First-principles data

rutile-phase TiO2 doped substitutionally with 1 Lu in place of Ti and interstitially with 1 H per 8 formula units (lowest-energy config. found, stress = 0, SG P1, ideal rutile axes, a ≤ b) was studied in r²SCAN+rVV10 (remark: not checked against measurements; undoped rutile TiO2 comes out much too soft; includes local shifts around the defects), where its site-averaged Ti polar displacement δ_a equals 0.069 angstrom, its mean polar off-centring of titanium along the b axis equals 0.033 angstrom, its average polar displacement of Ti along c equals 0.008 angstrom and its ionic polarization calculated from formal charges equals 13.5 μC cm⁻².
Within transition-state theory on rev-vdW-DF2//r²SCAN+rVV10, the reaction [C2H5O]* + MoO2Cl2 → Cl* + [C2H5O]MoO2Cl at a full inhibitor layer of ethanol (bound by EtOH + OH* → C2H5O* + H2O; 4.1 per nm²), less one molecule per cell, on non-crystalline TiO2 with 4.1 surface OH groups per square nanometer (surface cell area 1.46 nm², p = 10 Pa) (remark: not checked against measurements; no saddle was found; one patch of a glass that a learned potential made; the products lie above the transition state; with estimated vibrations) is found to have a log10 γ (γ = reaction probability per collision) at 400 °C of 0.0.
antipolar o-ZrO2 (Pbca) (epitaxially strained to the (111) plane of the polar phase at 0% biaxial strain, in its own lowest-energy orientation) was studied in r²SCAN+rVV10, where its volume per cation site equals 33.74 Å3 and its mean in-plane stress (tensile positive) equals 1.0 GPa.
the first saddle point on the pathway for aqueous-phase Si–N cleavage by NH3 in a Si(NH2)2F–NHSiH3 cluster representing silicon nitride (3 further explicit waters, etchant at 1 mol/L, associative path; at this point: Si-O forms and H transfer) was studied in ωB97M-V/SMD//B3LYP-D4 (remark: the vibrations don't confirm a saddle), where its Si-N Wiberg bond order (bond to the leaving group) equals 0.78, its IAO atomic charge at the Si centre equals 1.85 e, its IAO charge q(N) of the leaving atom equals -1.20 e and its Si-O Wiberg bond order (forming bond) equals 0.09.
Within ωB97X-D3(BJ), gaseous Nb(SiH3)F4⁻ (doublet, anion of: tetrafluoro(silyl)niobium) is found to have a zero-point vibrational energy of 0.863 eV.
gaseous SnMe2(OiPr) (name: isopropoxodimethyltin) was studied in ωB97M-V//ωB97X-D3(BJ) (remark: not checked against measurements), where its electron affinity (adiabatic) equals 1.98 eV.
a two-atom system of uncharged K and Zr in free space (different orbitals for different spins, lowest state found) was studied in scalar-relativistic LDA (remark: unlike r2SCAN's), where its net number of unpaired electrons at 0.8 Å equals 1 and its net number of unpaired electrons at 1.2 Å equals 3.
the fcc Ir(111)/TaN(111)/fcc Ir(111) junction with 11 atomic layers of Ta-terminated rock-salt TaN (stacking sequence from the bottom, 4:3:4 surface-cell match, coherency strain at most 0.7%, relative azimuthal rotation of close-packed rows between neighbours 30° then 30°, twin relationship between the leads) was studied in DFT-r2SCAN (remark: this method missed its lab check; an idealized interface), where its interface work of adhesion, TaN/top Ir equals 6.16 J m⁻².
Within transition-state theory on r²SCAN+rVV10, one CO molecule in densified amorphous SiO2 (remark: not checked against measurements; the glass is a bond-switching model; uncertain by an order of magnitude or more; a real film may be far more permeable) is found to have a dilute-gas permeability at 25 °C (log10 of the value in mol/(m s Pa), median of 5 cells) of -48.0, a dilute-gas permeability at 200 °C (log10 of the value in mol/(m s Pa), median of 5 cells) of -36.2, a dilute-gas permeability at 400 °C (log10 of the value in mol/(m s Pa), median of 5 cells) of -30.1 and a dilute-gas permeability at 900 °C (log10 of the value in mol/(m s Pa), median of 5 cells) of -23.9.
Within DFT-r2SCAN, interstitial H in amorphous In-Ga-Zn oxide (In:Ga:Zn = 3:2:1) (charge -1, as a hydroxyl whose O is bonded to Ga at 1.97 Å, In at 2.22 Å, In at 2.36 Å, with the next O 1.6 Å from H) (remark: a learned potential made the glass; this method's wavenumbers just missed their lab check) is found to have a harmonic ν(O-H) of 2881 cm-1, a bond length d(O-H) of 1.007 angstrom and a QTAIM charge of H of 0.64 e.
A Zn atom (bonded to 4 O; 2.82 Å from the defect) at an O vacancy (charge 0; the missing O was bonded to 1 In, 1 Ga and 2 Zn; nearest metals Ga at 1.7 Å, Zn at 1.7 Å, In at 2.6 Å, Zn at 2.8 Å and Ga at 3.7 Å) in amorphous InGaZnO4 cooled from the melt at 3 K/ps was studied in HSE06 on r²SCAN geometries (remark: such values missed their lab check; a learned potential made the glass), where its QCC C_Q for Zn-67 equals 34.6 MHz.
the reaction Ru(chd)(CO)3* + O* → Ru(cyclo[CH2CHCHCHCHCH])(CO)3* + OH* on Ru(10-15) (chd: 1,3-cyclohexadiene) was studied in RPBE//rev-vdW-DF2 (remark: this method puts whole depositions too far uphill), where its energy change of the surface reaction, each species adsorbed on its own equals -0.43 eV.
bond scission in Si3H8* to give SiH3SiH2* and SiH3* on the NiSi(111) slab terminated by Ni and Si and precovered with silicon at 2.6 atoms/nm² (A = 1.16 nm²) was studied in harmonic transition-state theory on RPBE//rev-vdW-DF2 (remark: DFT didn't follow the whole path), where its log10 k_b (s⁻¹ per site, unit coverages) at 300 °C equals -6.6 and its common logarithm of the reaction probability per molecule striking the surface from the gas at 300 °C equals -17.7.
Within harmonic transition-state theory on r²SCAN+rVV10//rev-vdW-DF2, SiH2Cl* → SiH2* + Cl* on Mo(110) (remark: the same calculation in rev-vdW-DF2 missed its lab check on barriers; the saddle is mainly another motion than the bond's breaking) is found to have a log₁₀ of the forward rate constant k_f (s⁻¹) at 200 °C of 6.3, a log₁₀ of the forward rate constant k_f (s⁻¹) at 300 °C of 7.4, a log₁₀ of the forward rate constant k_f (s⁻¹) at 400 °C of 8.1 and a log10 k_b (s⁻¹ per site, unit coverages) at 300 °C of -1.3.
Within DFT-r2SCAN, Pt at the Σ3 (111)[1-10] symmetric tilt grain boundary in fcc Cu (one solute atom per 0.66 nm²) (remark: not checked against measurements) is found to have a solute energy at the most stable free-surface site on either side of the fracture, relative to substitutional solution in bulk Cu (negative = segregates) of -0.16 eV.
Within ωB97X-D3(BJ), gaseous ZnMe (name: methylzinc) is found to have a zero-point vibrational energy of 0.936 eV, a smallest harmonic wavenumber of 457 cm-1 and a highest harmonic frequency of 3155 cm-1.
Within DFT-r2SCAN, SiGe (F-43m) with a substitutional aluminum concentration of 1.5×10²¹ cm⁻³ (6.25% of the silicon sublattice) (periodically doped ordered alloy, neutral impurities, r2SCAN cell parameters from before doping, excluding SOC) (remark: not checked against measurements) is found to have an energy of the L-point electron valley measured from the conduction-band edge, without doping of 0.421 eV and a L-valley energy relative to the conduction band edge (doped minus undoped) of 0.064 eV.
Within r²SCAN-D4//PBE0-D3(BJ), the gas-phase reaction ZrCp2Me2 + HF → ZrCp2MeF + CH4 (remark: not checked against measurements) is found to have a 298 K reaction enthalpy of -224.4 kJ/mol.
Within ωB97M(2)//PBE0-D3(BJ), the gas-phase reaction Nb(OMe)5 + H2O → Nb(OH)(OMe)4 + MeOH (remark: not checked against measurements; the saddle lies below the separated products; the reactants first form a complex; the barrier from the reactants' complex may be much higher) is found to have a H_TS − ΣH(separated reactants) at 298 K, one step of -17.3 kJ/mol.
The reaction Mg(hfac)2* → Mg vacancy + Mg(hfac)2(g) at a top Mg atom (originally bonded to 5 F) on MgF2(110) (1.58 nm² cell) was studied in r²SCAN+rVV10 (remark: not checked against measurements; a state may be metastable), where its desorption energy of the volatile etch product equals 4.53 eV.
Within ωB97M-V//PBE0-D3(BJ), the gas-phase reaction Nb(O)Et3 → Nb(O)HEt2 + C2H4 (remark: not checked against measurements) is found to have a 298 K reaction enthalpy of 108.9 kJ/mol, a Gibbs free energy of reaction at 298 K and 1 bar of 76 kJ/mol, a Gibbs free energy of reaction at 500 K and 1 bar of 50 kJ/mol and a Gibbs free energy of reaction at 700 K and 1 bar of 24 kJ/mol.
Mo-doped In2O3 (Ia-3, 6.25% of In sites substituted, 1.9×10²¹ cm⁻³) (periodic array of neutral dopants, site beside 6 O, at the undoped r2SCAN lattice, site symmetry -3) was studied in DFT-r2SCAN (remark: the same calculation in HSE06 missed its lab check; another form is close in energy, and other methods may prefer it; dopant states pin the Fermi level, so the carrier count is an estimate), where its optical effective mass change with SOC relative to the value without SOC (undoped host, rigid bands, equal electron count) equals 0.0 %.
zinc blende GaN with Mg on 16.7% of the cation sites and Zr on 16.7% of the cation sites (stress-free, one quasi-random Ga32Mg8Zr8N48 cell) was studied in DFT-r2SCAN (remark: not checked against measurements; sensitive to the k-mesh or electronic state), where its energy difference from the wurtzite phase, E − E_wurtzite equals 30.6 meV per formula unit.
The reaction GeCl2(g) + H* → GeHCl2* (insertion in a surface bond) at a surface Si atom on hydrogen-covered silicon (110) surface (surface supercell of 1.25 nm²) was studied in HSE06-D3(BJ)//r²SCAN+rVV10 (remark: not checked against measurements), where its activation barrier from the adsorbed state equals 1.29 eV, its E_TS − E(separated reactants) equals 0.62 eV, its activation energy of the reverse reaction equals 1.71 eV and its maximum uphill energy along the reaction pathway, from any state to any later one equals 1.29 eV.